Calculated properties

monoclinic hafnium dioxide (No. 14), tungsten-on-hafnium substitution next to a lutetium-on-hafnium substitution (W<sub>Hf</sub>–Lu<sub>Hf</sub>), charge 0, spin 1/2, about C1 symmetry, nucleus: Hf with 7 O at 2.04 to 2.32 Å, 3.41 Å from the atom with the most spin / PBEsol on HSE06 geometries (remark: hardly checked against measurements for such a metal; the isotropic part lacks core polarization) / isotropic ¹⁷⁷Hf hyperfine coupling a 6.67 MHz / axial ¹⁷⁷Hf hyperfine coupling b (A∥ = a + 2b) 0.93 MHz